Computed values

La5Ge2C2 (space group Pbam); r2SCAN meta-GGA; percent change of axes for 1 percent of volume (a) 0.47; percent change of axes for 1 percent of volume (b) 0.34; percent change of axes for 1 percent of volume (c) 0.19
CoErC2 (space group Amm2, no. 38); r2SCAN meta-GGA; percent change of axes for 1 percent of volume (a) 0.57; percent change of axes for 1 percent of volume (b) 0.20; percent change of axes for 1 percent of volume (c) 0.23
W3Ta (space group Cmcm, no. 63); r2SCAN meta-GGA; percent change of axes for 1 percent of volume (a) 0.35; percent change of axes for 1 percent of volume (b) 0.34; percent change of axes for 1 percent of volume (c) 0.31
BiLaBa2O6 (space group C2/m, no. 12); r2SCAN meta-GGA; percent change of axes for 1 percent of volume (a) 0.34; percent change of axes for 1 percent of volume (b) 0.38; percent change of axes for 1 percent of volume (c) 0.25
InSbTe2 (space group R3m); r2SCAN+rVV10; percent change of axes for 1 percent of volume (a) 0.28; percent change of axes for 1 percent of volume (c) 0.43
D019 Rh3Mo (space group P6_3/mmc, no. 194); r2SCAN meta-GGA; percent change of axes for 1 percent of volume (a) 0.36; percent change of axes for 1 percent of volume (c) 0.28
In3MgSr (space group I-4m2, no. 119); r2SCAN meta-GGA; percent change of axes for 1 percent of volume (a) 0.36; percent change of axes for 1 percent of volume (c) 0.28
tetragonal SiS2 (space group I-42d); r2SCAN meta-GGA; percent change of axes for 1 percent of volume (a) 0.51; percent change of axes for 1 percent of volume (c) -0.03
In2Cs3Br9 (space group P6_3/mmc, no. 194); r2SCAN+rVV10; percent change of axes for 1 percent of volume (a) 0.32; percent change of axes for 1 percent of volume (c) 0.37
Cr3AlC2 (space group P63/mmc); r2SCAN meta-GGA; percent change of axes for 1 percent of volume (a) 0.34; percent change of axes for 1 percent of volume (c) 0.32
Zn12Sc (space group I4/mmm, no. 139); r2SCAN meta-GGA; percent change of axes for 1 percent of volume (a) 0.29; percent change of axes for 1 percent of volume (c) 0.42
ordered inverse spinel magnesium orthostannate (space group P4_122, no. 91); r2SCAN meta-GGA; percent change of axes for 1 percent of volume (a) 0.34; percent change of axes for 1 percent of volume (c) 0.32
Zn2MoO7Se (space group P2_1, no. 4); r2SCAN meta-GGA; percent change of axes for 1 percent of volume (a) 0.05; percent change of axes for 1 percent of volume (b) 0.57; percent change of axes for 1 percent of volume (c) 0.41
Sb2Te3 (antimony telluride) (space group C2/m, no. 12); r2SCAN+rVV10; percent change of axes for 1 percent of volume (a) 0.20; percent change of axes for 1 percent of volume (b) 0.08; percent change of axes for 1 percent of volume (c) 0.75
YRu2Ge2 (space group I4/mmm); r2SCAN meta-GGA; percent change of axes for 1 percent of volume (a) 0.30; percent change of axes for 1 percent of volume (c) 0.40
MnF4 (manganese tetrafluoride) (space group I4_1/a, no. 88); r2SCAN+U; percent change of axes for 1 percent of volume (a) -0.04; percent change of axes for 1 percent of volume (c) 1.08